PBEsol (partly with r²SCAN force constants) + T-matrix and Boltzmann transport predicts that the point defect Hf_Al in corundum (aluminum(III) oxide) (defects of charge -1 at 1×10²⁰ cm⁻³, no scattering by free electrons or holes, mean over crystal directions) (remark: the same calculation in r2SCAN missed its lab check on dopants that give free carriers; the defect's scattering is probably a little low; may not be converged in the phonon mesh) has a κ_lat(200 K) of 31.4 W m⁻¹ K⁻¹, a κ_lat(400 K) of 17.2 W m⁻¹ K⁻¹ and a κ_lat(600 K) of 12.3 W m⁻¹ K⁻¹.

ωB97X-D3(BJ) predicts that the protonolysis reaction IrF5I(g) + HI(g) → IrF4I2(g) + HF(g) (remark: a species has a lower, rearranged form) has a reaction entropy ΔSr (298 K, 1 bar) of -3.3 J/(mol K) and a change in zero-point energy on reaction of 3.2 kJ mol⁻¹.

ωB97M-V//ωB97X-D3(BJ) gives the gas-phase pre-insertion complex of Ta(CH3)3Cl2 and SiHCl leading to Ta(SiHCl2)(CH3)3Cl (singlet spin state) (remark: not checked against measurements) a ΔH_298 with respect to the isolated reactants of -73.0 kJ mol⁻¹.

r²SCAN with semicore states predicts that a Ga atom (bonded to 5 O at 1.91 to 2.04 Å) in a-In–Ga–Zn–O with cation ratio In:Ga:Zn = 1:4:1 (melt-quench model no. 3, without defects) (remark: such values missed their lab check; a learned potential made the glass) has a ⁷¹Ga NMR quadrupolar coupling parameter C_Q of 17.1 MHz.

rev-vdW-DF2 gives the reaction Ni(iPr-dad)* → Ni(CH3CH(CH2)NCHCHNCH(CH3)CH3)* + H* on Al-terminated NiAl(100) (iPr-dad: 1,4-diisopropyl-1,4-diazabutadiene) (remark: this method puts whole depositions too far uphill) a reaction energy relative to isolated adsorbed species, without coadsorbate interactions of -0.72 eV.

ωB97X-D3(BJ) predicts that the reactant complex of the gas-phase ligand exchange NbCp(CO)4 + AlH3 → NbH(CO)4 + AlH2Cp (singlet) has a Nb-C bond length (bond that breaks during the reaction) of 2.37 angstrom, a Mayer bond order of the Nb–C bond broken in the reaction of 2.02, an Al-H bond length (bond that breaks during the reaction) of 1.60 angstrom, a Mayer bond order of the Al–H bond broken in the reaction of 0.94, a Nb–H distance (bond formed in the reaction) of 4.37 angstrom and a niobium-hydrogen bond order from Mayer analysis for the bond that the reaction forms of 0.00.

transition-state theory on r²SCAN+rVV10 with PBEsol's prefactor predicts that a single zirconium adatom at an A-type step, with its square microfacet, on Pd(111) (remark: this method missed its lab check on barriers; the adatom is metastable, as it's lower once it enters or rearranges the surface; the program warned about an electronic state; the slab's magnetism may be an artefact; the prefactor is assumed, and may be tenfold off) has an interlayer mass-transport rate per path, exchange mechanism, downward, at 25 °C of 1.1e+08 s⁻¹, an interlayer mass-transport rate per path, exchange mechanism, downward, at 100 °C of 8.8e+08 s⁻¹, an interlayer mass-transport rate per path, exchange mechanism, downward, at 250 °C of 9.1e+09 s⁻¹ and an interlayer mass-transport rate per path, exchange mechanism, downward, at 400 °C of 3.3e+10 s⁻¹.

ωB97M-V/C-PCM//B3LYP-D4 gives the aqueous etch step in which H3PO4 cleaves the Si-O bond of SiF2-O in the ring cluster SiF2O(SiH2O) used to model strained SiO2 (3 additional explicit water molecules, 1 M etchant, associative mechanism) (remark: this method missed its lab check) a largest free energy barrier at 25 °C measured from the reactants or any preceding minimum of 45.8 kJ mol⁻¹ and a log10 of the reaction rate per bond in 1/s from the Eyring equation at 25 °C with 1 M etchant of 4.8.

r²SCAN predicts that amorphous ZrB2 with one Zr atom replaced by Ga (site-averaged) (remark: not checked against measurements; a learned potential made the glass) has a substitution energy relative to bulk Ga and bulk Zr of 2.70 eV.

RPBE//rev-vdW-DF2 gives the reaction Ni(dmap)2(g) + Si2H6(g) → NiSi2(s) + Hdmap(g) + CH3N(CH3)CH2C(CH3)O(g) + 3 H2(g) (Hdmap: 1-dimethylamino-2-propanol, dmap: 1-dimethylamino-2-propoxide) (remark: this method missed its lab check, putting depositions too far uphill) a reaction energy from total electronic energies of -1.65 eV, a Gibbs reaction energy at 200 °C, all gases at 1 bar each of -3.90 eV, a Gibbs reaction energy at 300 °C, all gases at 1 bar each of -4.33 eV and a Gibbs reaction energy at 400 °C, all gases at 1 bar each of -4.76 eV.

PBEsol on r²SCAN+rVV10 geometries predicts that a tetragonal P4mm PbTiO3(001) slab between two Co-terminated CoAl(001) contacts held at the same potential (16-cation-plane film, TiO2-terminated at the bottom and PbO-terminated at the top, CoAl (CsCl type) strained to the film in-plane lattice, sharp interfaces, single domain, polarization up, toward the top electrode) (remark: not checked against measurements; carriers spilled into the film in r2SCAN+rVV10, so barriers and fields reflect a pinned band edge, not the interface) has an internal electric field along the film normal (positive along the polarization) of -2.8 MV/cm.

ωB97M-V//r²SCAN+rVV10 gives the reaction Ga* + F* + Zn(C2H5)2(g) → Ga(C2H5)* + ZnF(C2H5)(g) at a top Ga atom (originally bonded to 6 F) on GaF3(01-12) surface at a six-coordinate site (surface area of 2.01 nm² per cell) (remark: not checked against measurements; a state may be metastable) a ligand uptake energy (negative = exothermic) of -0.56 eV.

TASK gives an F-containing O vacancy near the interface of Al2O3 on an In-terminated InAs(001) surface (0.4 Å into the amorphous Al2O3 from interface 1, the upper cation-terminated (001) face of InAs against Al2O3) (remark: one site in one model; shallow levels aren't counted; includes a wider rearrangement of the stack) a thermodynamically stable charge state for all Fermi levels in the InAs gap of 1 e.

r²SCAN gives Se on O's site in bixbyite In2O3 (Ia-3) (net spin 0 μB at charge +2 and 1 μB at charge +1) (remark: one charge is never the lowest (negative U); from an extrapolated curve; such values missed their lab check) a lattice relaxation energy in charge state +1, starting from the relaxed structure of charge state +2 of 1.37 eV and a HR factor, q = +1, starting at the q = +2 geometry of 67.

transition-state theory on r²SCAN+rVV10 predicts that the reaction P-O + HBr → P-Br + H-O of one molecule with one P-O bond in amorphous phosphosilicate with a 1:8 phosphorus-to-silicon atom ratio (represented by Si32P4O74) (for cleavage of one typical 1.54 Å bond between the P under attack (bound to 4 O) and the departing O (bound to 1 P and 1 Si, bond angle 157°)) (remark: not checked against measurements; the glass is a bond-switching model; may be several orders of magnitude too high; rough, as the saddle's unstable mode wasn't resolved; no tunnelling or back reaction) has a log10 of the first-order rate constant in s⁻¹ at 25 °C for a molecule adjacent to the bond of -31.5 and a log10 per-bond rate (s⁻¹, equilibrated with 1 bar of gas, 25 °C) of -31.8.

optB88-vdW//rev-vdW-DF2 gives the SiH-elimination step cyclo[C(CH3)(SiH)CHCHCHCH]* → (MeCp)* + SiH* on an Si-terminated HfSi(210) slab (cell axes ordered b < c < a) (remark: not checked against measurements) a reaction energy relative to isolated adsorbed species, without coadsorbate interactions of -0.61 eV.

rev-vdW-DF2 predicts that Hf(NH2)CpCl3 adsorbed on Hf/N-terminated HfN(100) has an intra-adsorbate Hf–N bond length of 2.20 angstrom.

r²SCAN+rVV10//rev-vdW-DF2 predicts that IrCp(CO)2 adsorbed on Ir(211) precovered with 1.6 (Cp) per nm² (in-plane cell area 1.82 nm²) (remark: the same calculation in rev-vdW-DF2 missed its lab check on clean surfaces) has an Ead (negative = bound) of -5.16 eV.

PBEsol gives diffusion of the interstitial Cu along the Σ13 (320)[001] symmetric tilt grain boundary in rock-salt TiN (remark: not checked against measurements) a ΔE_seg (reference: same defect in bulk TiN, negative = segregation favored) of -6.90 eV.

rev-vdW-DF2 predicts that an ordered monolayer of the thiol C12H23F3S (R-SH → RS* + ½ H2, R = 12,12,12-trifluorododecyl) on bare Rh(111) surface (1-molecule cell, 4.02 molecules/nm²) (remark: not checked against measurements) has a monolayer formation energy per molecule from the uncoated substrate and the vapor (negative values favorable) of -3.03 eV, a monolayer formation energy per unit area from the uncoated surface and the gas (negative if favourable) of -12.2 eV/nm² and a substrate work function before coating of 5.47 eV.

RPBE predicts that diffusion of sulfur along the Σ3 (112)[1-10] symmetrical tilt grain boundary in body-centered cubic molybdenum (remark: the same calculation in r2SCAN missed its lab check) has an excess energy of S on a substitutional site over the most favorable S configuration there of 0.00 eV and a relative energy of the S interstitial or interstitialcy, referenced to the most stable S state there of 0.87 eV.

DD-r²SCAN predicts that the point defect Fe_Ge in tetragonal germanium(IV) oxide (M_tot = 4 μ_B at q = 0, M_tot = 5 μ_B at q = -1, metastable state at q = 0) (remark: from an extrapolated curve; such barriers missed their lab check, and real ones can be far lower) has a classical barrier to hole trapping by the defect in charge state -1, from configuration-coordinate curves of 0.03 eV.

optB88-vdW//rev-vdW-DF2 predicts that the cleavage of NH3* into NH2* and H* on the (10-15) face of ruthenium predosed with 2.4 Me-amd per square nanometre (1.69 nm² cell, Me-amd: N,N'-dimethylacetamidinate) (remark: the same calculation in rev-vdW-DF2 missed its lab check on clean surfaces' barriers; any barrier to entering the layer is left out) has an energy of the activated complex relative to the reactant in the gas phase of 0.24 eV.

G0W0@ωB97X-D3(BJ)//ωB97X-D3(BJ) predicts that gaseous In(OMe)2 (name: dimethoxoindium) (remark: not checked against measurements) has an ionisation energy of occupied level 1, counted from the highest, degenerate levels grouped of 8.4 eV, an ionisation energy of occupied level 2, counted from the highest, degenerate levels grouped of 9.8 eV, an ionisation energy of occupied level 3, counted from the highest, degenerate levels grouped of 10.2 eV, an ionisation energy of occupied level 4, counted from the highest, degenerate levels grouped of 10.6 eV, an ionisation energy of occupied level 5, counted from the highest, degenerate levels grouped of 10.7 eV and an ionisation energy of occupied level 6, counted from the highest, degenerate levels grouped of 11.5 eV.